harmonic transition-state theory on optB88-vdW//rev-vdW-DF2 run on reaction Ru(C6H6)(chd)* + O* → Ru(C6H6)* + cyclo[CH(O)CH2CH2CHCHCH]* on Ru(0001) precovered with 5.0 O per nm², 1.59 nm² cell, chd: 1,3-cyclohexadiene (remark: the same calculation in rev-vdW-DF2 missed its lab check on clean surfaces' barriers; only an estimate, as no saddle converged; may be too fast, as any rise to the separated fragments isn't counted) finished: log10(k_f/s⁻¹) at 200 °C, per site at unit coverages = -32.2, log10(k_f/s⁻¹) at 300 °C, per site at unit coverages = -24.2, log10(k_f/s⁻¹) at 400 °C, per site at unit coverages = -18.6
harmonic transition-state theory on optB88-vdW//rev-vdW-DF2 run on Br-transfer step from adsorbed SiHBr2 to the Mo(111) surface, SiHBr2* → SiHBr* + Br* (remark: the same calculation in rev-vdW-DF2 missed its lab check on barriers; a reactant or product has no intact minimum; further bonds break past the saddle) finished: log10(k_f/s⁻¹) at 200 °C = 11.5, log10(k_f/s⁻¹) at 300 °C = 11.8, log10(k_f/s⁻¹) at 400 °C = 11.9